{"formula": "cubic diamond (C)", "case": "Be–O complex (Be(C)–O(C)), charge +1, spin 1/2, about Cs symmetry, nucleus: C with 4 C at 1.53 to 1.56 Å, 2.42 Å from the atom with the most spin, mean of 2 alike", "xc": "DD-PBE0 on HSE06 geometries", "isotropic ¹³C hyperfine coupling constant [MHz]": 14.3, "anisotropic ¹³C HFC A_aniso (A∥ = A_iso + 2A_aniso) [MHz]": 5.04, "integrated spin magnetization in the atom's Voronoi volume [electrons]": 0.035}
{"formula": "4H-SiC", "sg": "P63mc", "case": "Sc–C complex (Sc(Si)–C(i)), 4H polytype, charge -2, spin 1/2, on the quasi-cubic site of Si, about Cs symmetry, nucleus: C with 4 Si at 1.86 to 1.94 Å, 2.69 Å from the atom with the most spin, mean of 2 alike", "xc": "PBEsol on HSE06 geometries", "isotropic ¹³C hyperfine coupling constant [MHz]": 38.8, "anisotropic ¹³C HFC A_aniso (A∥ = A_iso + 2A_aniso) [MHz]": 3.00, "integrated spin magnetization in the atom's Voronoi volume [electrons]": 0.036}